## Co2Hf3Si4 in C2/m
PBEsol+DMFT results
largest screened d-shell local moment in the paramagnetic phase: 0.202 μB
largest unscreened (instantaneous) d-shell local moment: 1.363 μB